First-principles data

According to HSE, F on O's site next to interstitial F in monoclinic ZrO2 (space group P21/c) (charge +1, spin 1/2, on the O site with 3 Zr at a mean 2.09 Å, about C1 symmetry, nucleus: Zr with 7 O at 2.06 to 2.27 Å, 2.16 Å from the atom with the most spin) (remark: the isotropic part is numerically unsure by about 3 MHz; the isotropic part lacks core polarization) has a zirconium-91 principal hyperfine coupling (smallest in magnitude) of 9.67 MHz, an intermediate-magnitude principal value of the ⁹¹Zr hyperfine tensor of 10.8 MHz and an A(⁹¹Zr) principal value (largest in magnitude) of 11.8 MHz.
According to HSE, the carbon-zirconium pair (CSi–ZrSi) in alpha-quartz SiO2 (space group No. 154) (charge -1, spin 1/2, about C1 symmetry, nucleus: Zr with 5 O at 1.94 to 2.13 Å, part of the defect, 3.04 Å from the atom with the most spin) (remark: a lower, rearranged state exists; the isotropic part is numerically unsure by about 3 MHz; the isotropic part lacks core polarization) has a zirconium-91 principal hyperfine coupling (smallest in magnitude) of -26.6 MHz, an intermediate-magnitude principal value of the ⁹¹Zr hyperfine tensor of -27.3 MHz and an A(⁹¹Zr) principal value (largest in magnitude) of -36.2 MHz.